| formula | symmetry | system | theory | D(E) averaged from about 0.4 eV below to about 0.4 eV above E_F [states/eV per atom] |
|---|---|---|---|---|
| Hf₃ZrMo₂N₆ (hafnium zirconium molybdenum nitride) | R3 | Na substitutional on Zr (Na_{Zr}), 1 in every 4 substituted | r2SCAN meta-GGA | 0.402 |
| Hf₂InC MAX phase | - | Hg substitutional on In (Hg_{In}), 1 in every 8 substituted | rev-vdW-DF2 | 0.297 |
| PtPdTe₂S₂ | Pm | Cl substitutional on S (Cl_{S}) (next to 2 Pd and 1 Pt), 1 in every 8 substituted | r2SCAN+rVV10 | 0.350 |
| Ti₃Ta₃Al₂C₄ (titanium tantalum aluminum carbide) | P3m1 | Ag substitutional on Ti (Ag_{Ti}) (site 3 of 3), 8.33% Ag doping | r2SCAN meta-GGA | 0.336 |
| SrRuO₃ (strontium ruthenium oxide) | Cmcm | neutral H in an interstitial position (Hᵢ), supercell size: 30 atoms | DFT (PBE) | 0.633 |
| WHfSTe3 | P3m1 | Ta substituting for Hf, 1 in 4 | r2SCAN+rVV10 | 0.434 |
| NbMoAlC (niobium molybdenum aluminum carbide) | P6̄m2 | - | r2SCAN meta-GGA | 0.435 |
| Au₅CuSn₆ intermetallic | R3̄ | - | r2SCAN meta-GGA | 0.321 |
| Ti2HfCN2 | P3m1 | neutral Hf vacancy, 24-atom cell | DFT-LDA | 0.272 |
| SnSi₄CGe₄ | Cm | - | revTPSS | 0.109 |
| Cu | Fm-3m | neutral Cu vacancy, 27-atom cell | DFT (PBEsol) | 0.271 |
| Sr3HfTa2O9 | Cmmm | - | r2SCAN meta-GGA | 0.181 |
| IrRu intermetallic | R3̄m | Pt substitutional on Ru (Pt_{Ru}), 1 in every 16 substituted | DFT (PBEsol) | 0.936 |
| RuPtCu₂Al₈ intermetallic | C222 | neutral vacancy on the Al sublattice (V_{Al}) (next to 11 Al, 2 Cu, 1 Pt and 1 Ru), supercell size: 36 atoms | rSCAN | 0.379 |
| TiPt₂S₂Se₄ | P3m1 | As substitutional on Se (As_{Se}) (site 4 of 4), 6.25% As doping | PBE+D3(BJ) | 0.364 |
| 1T-PtSe2 | P-3m1 | neutral Se-on-Pt antisite, under -1.5% of biaxial strain in the (0001) plane, 27-atom cell | GFN1-xTB (tight binding) | 0.464 |